DFT results

the ligand-exchange pathway from TaHF4 + BH3 to TaH2F3 + BH2F in the gas phase was studied in PBE0-D3(BJ)//ωB97X-D3(BJ) (remark: not checked against measurements), where its 298 K reaction enthalpy equals 33.3 kJ/mol.

Within PW6B95-D3(BJ)//ωB97X-D3(BJ), the reaction of NbCl2F3 with HCl to form NbCl3F2 and HF in the gas phase (remark: the same calculation in ωB97M-V missed its lab check on transition metals' reaction enthalpies) is found to have a 298 K reaction enthalpy of 21.8 kJ/mol.

Within r2SCAN-D4//ωB97X-D3(BJ), the gas-phase protolysis MoOF4 + H2O2 → MoO(OOH)F3 + HF (remark: the same calculation in ωB97M-V missed its lab check on transition metals' reaction enthalpies) is found to have a 298 K reaction enthalpy of 1.6 kJ/mol.

the ligand-exchange pathway from Ga(C2H5)(CH3)2 + Al(CH3)3 to Ga(CH3)3 + Al(C2H5)(CH3)2 in the gas phase was studied in ωB97M-V//ωB97X-D3(BJ) (remark: not checked against measurements), where its 298 K reaction enthalpy equals 3.2 kJ/mol, its Δ_rG(100 °C, 1 bar) equals 3.4 kJ/mol, its Δ_rG(200 °C, 1 bar) equals 3.5 kJ/mol, its Δ_rG(300 °C, 1 bar) equals 3.6 kJ/mol and its Δ_rG(400 °C, 1 bar) equals 3.6 kJ/mol.